{"compound": "SrLaSi4", "space_group": "I-4m2", "system": "(100) surface, 6.6 Å film", "method": "r2SCAN+SOC", "density of states N(E) averaged over approximately E_F ± 0.2 eV [states/eV per atom]": 0.390}
{"compound": "ordered Ba0.5Sr0.5", "system": "(10-10) film, about 11 Å thick, with Ca for the outermost Ba", "method": "r2SCAN", "density of states N(E) averaged over approximately E_F ± 0.2 eV [states/eV per atom]": 1.361}
{"compound": "LaIrSn3", "space_group": "I4mm, No. 107", "method": "r2SCAN", "density of states N(E) averaged over approximately E_F ± 0.2 eV [states/eV per atom]": 0.314}
{"compound": "NbRuP (0 1 0) surface", "space_group": "Pnma, No. 62", "system": "3.7 Å film", "method": "r2SCAN+SOC", "density of states N(E) averaged over approximately E_F ± 0.2 eV [states/eV per atom]": 0.907}
{"compound": "V4Pd5 (0 0 1) surface", "space_group": "I4/mmm, No. 139", "system": "7.4 Å film", "method": "PBEsol", "density of states N(E) averaged over approximately E_F ± 0.2 eV [states/eV per atom]": 1.102}
{"compound": "HfIn2", "system": "(010) film, about 14 Å thick", "method": "WC", "density of states N(E) averaged over approximately E_F ± 0.2 eV [states/eV per atom]": 0.422}
{"compound": "Zr2Ti3Ge4 (0 1 0) surface", "space_group": "P21/c, No. 14", "system": "10.3 Å film", "method": "HSE06", "density of states N(E) averaged over approximately E_F ± 0.2 eV [states/eV per atom]": 0.494}
{"compound": "Y6Bi3TeSe2", "space_group": "C2/m", "system": "(010) surface, 19.2 Å film", "method": "HSE06", "density of states N(E) averaged over approximately E_F ± 0.2 eV [states/eV per atom]": 0.399}